First-principles data

Crystal  System  Theory  Remark  Result
aqueous-phase acidic Si–F hydrolysis with H$_{3}$O⁺ in a Si(SiH$_{3}$)$_{3}$–F cluster representing silicon after halogen etching  extra explicit waters: 4, etchant: 1 M, mechanism: associative  PBE0-D3(BJ)/SMD//B3LYP-D4  this method missed its lab check; probably too high, as the hydronium must stay beside the bond  G$_{rel}$ of the reactant complex (RC) at 25 °C, with the infinitely separated reactants set to zero 29.4 kJ mol⁻¹; Gibbs free energy of the intermediate (adduct) relative to the separated reactants at 25 °C 72.3 kJ mol⁻¹; Gibbs free energy of the product complex relative to the separated reactants at 25 °C 36.3 kJ mol⁻¹
Al–P bond cleavage in AlCl2(H2O)-PH2 (a cluster model of AlP) by OH⁻ in aqueous solution  1 M etchant, +3 explicit H2O, hydrolytic cleavage  r2SCAN-D4/SMD//B3LYP-D4  this method missed its lab check; includes the metal's uptake of water; the metal may hold too few waters  G$_{rel}$ of the reactant complex (RC) at 25 °C, with the infinitely separated reactants set to zero -77.2 kJ mol⁻¹; TS Gibbs energy relative to the separated reactants at 25 °C (Al-P breaks, H transfers) -33.0 kJ mol⁻¹; Gibbs free energy of the product complex relative to the separated reactants at 25 °C -153.2 kJ mol⁻¹
aqueous cleavage of the Si-O bond of Si(SiH3)3-OH (a cluster model of silicon) by OH⁻  extra explicit waters: 3, etchant: 1 M, mechanism: associative  ωB97M-V/SMD//B3LYP-D4  this method missed its lab check  G$_{rel}$ of the reactant complex (RC) at 25 °C, with the infinitely separated reactants set to zero -18.0 kJ mol⁻¹; G$_{rel}$ of the Si–O bond-forming, H-transfer transition state TS1 (25 °C, zero at separated reactants) 32.3 kJ mol⁻¹; Gibbs free energy of the intermediate (adduct) relative to the separated reactants at 25 °C 10.9 kJ mol⁻¹; ΔG(isolated reactants → transition state 2) for cleavage of the Si–O bond at 25 °C 34.4 kJ mol⁻¹; Gibbs free energy of the product complex relative to the separated reactants at 25 °C -14.6 kJ mol⁻¹
acid hydrolysis of the In–P bond in the InP cluster model In(OH)$_{2}$(H$_{2}$O)-PH$_{2}$ by aqueous H$_{3}$O⁺  hydrolysis reaction, 4 additional explicit waters, etchant concentration 1 mol/L  ωB97M-V/C-PCM//B3LYP-D4  this method missed its lab check; includes the metal's uptake of water; the metal may hold too few waters  G$_{rel}$ of the reactant complex (RC) at 25 °C, with the infinitely separated reactants set to zero -64.6 kJ mol⁻¹; Gibbs free energy change from the isolated reactants to the first transition state, which involves hydrogen transfer, at 25 °C 35.3 kJ mol⁻¹; G(intermediate) − G(separated reactants) at 25 °C (bond intact, no new metal-bound group other than water) -38.3 kJ mol⁻¹; ΔG(isolated reactants → transition state 2) for cleavage of the In–P bond at 25 °C -19.4 kJ mol⁻¹; Gibbs free energy of the product complex relative to the separated reactants at 25 °C -37.6 kJ mol⁻¹
wet-etch step in which aqueous F⁻ together with NH$_{4}$⁺ breaks the Si-O bond of Si(OH)F$_{2}$-OSi(OH)$_{3}$ (cluster model for SiO$_{2}$)  3 additional explicit water molecules, 1 M preassociated etchant, associative pathway  r2SCAN-D4/SMD//B3LYP-D4  this method missed its lab check  G$_{rel}$ of the reactant complex (RC) at 25 °C, with the infinitely separated reactants set to zero -14.0 kJ mol⁻¹; relative Gibbs energy of TS1 (Si-F formation, 25 °C, separated reactants taken as zero) 9.6 kJ mol⁻¹; free energy of intermediate 1 (adduct) at 25 °C with respect to the separated reactants -28.3 kJ mol⁻¹; ΔG$_{TS2}$ relative to the free reactants (Si-O bond forming, T = 25 °C) 11.5 kJ mol⁻¹; ΔG of the second intermediate vs. separated reactants (adduct, 25 °C) 0.1 kJ mol⁻¹; Gibbs free energy of TS3 (3 H transfers) relative to the separated reactants at 25 °C 23.9 kJ mol⁻¹
aqueous cleavage of the Si-P bond of Si(OH)3-PH2 (a cluster model of phosphorus-doped silicon) by F⁻  extra explicit waters: 3, etchant: 1 M, mechanism: associative  ωB97M-V/C-PCM//B3LYP-D4  this method missed its lab check  G$_{rel}$ of the reactant complex (RC) at 25 °C, with the infinitely separated reactants set to zero 2.3 kJ mol⁻¹; relative Gibbs energy of TS1 (Si-F formation, 25 °C, separated reactants taken as zero) 35.1 kJ mol⁻¹; free energy of intermediate 1 (adduct) at 25 °C with respect to the separated reactants 18.4 kJ mol⁻¹; ΔG(isolated reactants → transition state 2) for cleavage of the Si–P bond at 25 °C 22.2 kJ mol⁻¹; Gibbs free energy of the second intermediate (bond cleaved, new group on the central atom) relative to the separated reactants at 25 °C -6.9 kJ mol⁻¹; G(TS3, H transfer) − G(isolated reactants) at 25 °C 0.8 kJ mol⁻¹
the aqueous cleavage of the Ta-O bond of TaO(OH)2-OTaO(OH)2 (a cluster model of Ta2O5) by HF  4 further explicit waters, etchant at 1 mol/L, a path on which the metal first binds the new group  r2SCAN-D4/SMD//B3LYP-D4  this method missed its lab check; includes the metal's uptake of water; the metal may hold too few waters; forms with a further bridge, which can be much lower, were left out  G$_{rel}$ of the reactant complex (RC) at 25 °C, with the infinitely separated reactants set to zero -95.5 kJ mol⁻¹; G$_{rel}$ of the Ta–F bond-forming, H-transfer transition state TS1 (25 °C, zero at separated reactants) -69.9 kJ mol⁻¹; free energy of intermediate 1 (bond not yet cleaved, new ligand other than water bound to the metal) at 25 °C with respect to the separated reactants -133.9 kJ mol⁻¹; free energy at 25 °C of the second activated complex (2 hydrogen transfers) relative to the sum of the individual reactant free energies -76.5 kJ mol⁻¹; Gibbs energy of the 2nd intermediate with respect to the infinitely separated reactants at 25 °C (bond retained, new group other than water coordinated to the metal) -110.0 kJ mol⁻¹; Gibbs free energy of the product complex relative to the separated reactants at 25 °C -103.3 kJ mol⁻¹
reaction in water of the HF$_{2}$⁻ anion with the silicon nitride model compound Si(NH$_{2}$)$_{3}$-NH$_{2}$ to break the Si–N bond  extra explicit waters: 2, etchant: 1 M, mechanism: associative  PBE0-D3(BJ)/SMD//B3LYP-D4  this method missed its lab check  G$_{rel}$ of the reactant complex (RC) at 25 °C, with the infinitely separated reactants set to zero 18.8 kJ mol⁻¹; relative Gibbs energy of TS1 (Si-F formation, 25 °C, separated reactants taken as zero) 47.0 kJ mol⁻¹; free energy of intermediate 1 (adduct) at 25 °C with respect to the separated reactants -17.6 kJ mol⁻¹; ΔG of the second intermediate vs. separated reactants (adduct, 25 °C) -16.7 kJ mol⁻¹; ΔG(isolated reactants → transition state 2) for cleavage of the Si–N bond at 25 °C 10.1 kJ mol⁻¹; Gibbs free energy of the product complex relative to the separated reactants at 25 °C -55.5 kJ mol⁻¹